Q: What does DD-PBE0 on HSE06 geometries give for interstitial Hf in diamond cubic Si in Fd-3m (charge +2, spin 1, about C3v symmetry, nucleus: Si with 4 Si at 2.33 to 2.52 Å and 1 Hf at 2.52 Å, 2.52 Å from the atom with the most spin, mean of 3 alike) (remark: the ground state is unsure; the isotropic part lacks core polarization)?
A: The isotropic ²⁹Si hyperfine coupling a is -14.9 MHz and the axial ²⁹Si hyperfine coupling b (A∥ = a + 2b) is -0.95 MHz.